Calculated properties

Task: estimate the SevenNet-l3i5 (machine-learned potential) result for a neutral vacant Cu site in Ba2CuScO4 in P4/mmm (32-atom simulation cell, with respect to the elemental phases).
Answer: formation energy 1.6 eV

Task: estimate the DFT-PBEsol result for a neutral vacant O site in γ-Mg2SiO4 (28-atom simulation cell, with respect to the elemental phases).
Answer: formation energy 6.4 eV

Task: estimate the DFT-r2SCAN result for a neutral Zn-on-As antisite defect (next to 1 Sn and 3 Zn) in ZnSnAs2 in R3m (28-atom simulation cell, with respect to the elemental phases).
Answer: formation energy 2.2 eV

Task: estimate the LAK result for a neutral Mo-on-W antisite defect (site 2 of 2) in ordered W0.75Mo0.25S2 in P-6m2 (48-atom simulation cell, with respect to the elemental phases) (remark: doubtful: it includes the strain energy of another functional's geometry).
Answer: formation energy -0.3 eV

Q: What does MACE-MPA-0 (machine-learned potential) give for a neutral vacant Pt site in L12 Fe3Pt (iron-rich, 32 atoms/cell)?
A: The formation energy is 2.4 eV.

Task: estimate the DFT-PBE result for a neutral Ga-on-B antisite defect in GaBSb2 in P-4m2 (64-atom simulation cell, with respect to the elemental phases).
Answer: formation energy -1.5 eV

Task: estimate the PET-OMAD-S (machine-learned potential) result for a neutral vacant W site in MgW in Cmmm (in-plane strain: -1.5% biaxial, plane: (001), cell size: 36 atoms, μ_Mg at the Mg-rich limit).
Answer: formation energy 2.6 eV

Task: estimate the DFT-PBE result for a neutral vacant Si site (site 1 of 2) in GdScSi2 in Amm2 (28-atom simulation cell, with respect to the elemental phases).
Answer: formation energy 2.3 eV

Task: estimate the MACE-MPA-0 (machine-learned potential) result for a neutral vacant Se site (site 4 of 7) in BaGa4Se7 in Pc (24-atom simulation cell, with respect to the elemental phases).
Answer: formation energy 2.6 eV

Task: estimate the PET-OMat-S (machine-learned potential) result for a neutral vacant Ga site (site 2 of 2) in Ga2InN3 in P3m1 (24-atom simulation cell, with respect to the elemental phases).
Answer: formation energy 6.5 eV

Q: What does MACE-MPA-0 (machine-learned potential) give for a neutral Cl-on-Br antisite defect in K3Cl2Br in P-3m1 (36-atom simulation cell, with respect to the elemental phases)?
A: The formation energy is -0.4 eV.

Q: What does DFT-PBE give for neutral interstitial O in NaCl-type SnSe (32-atom simulation cell, with respect to the elemental phases) (remark: doubtful: it includes the strain energy of another functional's geometry)?
A: The formation energy is -0.4 eV.